First-principles data

- electron-attachment-induced cleavage of vapor-phase AsFBr into neutral AsBr and the atomic fluorine anion: PBE0-D3(BJ)//ωB97X-D3(BJ) (remark: not checked against measurements) thermochemical onset at 0 K 1.01 eV
- dissociative electron attachment to gas-phase As(O)H yielding AsH⁻ + O: PBE0-D3(BJ)//ωB97X-D3(BJ) (remark: not checked against measurements) thermochemical onset at 0 K 3.38 eV
- gas-phase dissociative electron attachment e⁻ + MoOCl(OMe) → MoOCl⁻ + OCH3: r²SCAN-D4//ωB97X-D3(BJ) (remark: not checked against measurements; a ground state's spin is unsure) thermochemical onset at 0 K 2.73 eV
- gas-phase dissociative electron attachment e⁻ + V(NEtMe)3 → V(NEtMe)2⁻ + NEtMe: B2GP-PLYP-D3(BJ)//ωB97X-D3(BJ) (remark: not checked against measurements) thermochemical onset at 0 K 2.97 eV
- gas-phase dissociative electron attachment e⁻ + MoCl3(NCMe) → MoCl2(NCMe) + Cl⁻, NCMe: acetonitrile: r²SCAN-D4//ωB97X-D3(BJ) (remark: not checked against measurements) thermochemical onset at 0 K -0.59 eV
- gas-phase electron-impact dissociative ionization e + WO2F → WO2⁺ + F + 2e: B2GP-PLYP-D3(BJ)//ωB97X-D3(BJ) (remark: not checked against measurements) thermochemical onset at 0 K 14.82 eV
- the gas-phase dissociative ionization e⁻ + ScH(OMe)2 → Sc(OMe)2⁺ + H + 2 e⁻: B2GP-PLYP-D3(BJ)//ωB97X-D3(BJ) (remark: not checked against measurements) thermochemical onset at 0 K 8.70 eV
- gas-phase dissociative electron attachment e⁻ + AlMePh → AlPh⁻ + CH3: B2GP-PLYP-D3(BJ)//ωB97X-D3(BJ) (remark: not checked against measurements) thermochemical onset at 0 K 1.64 eV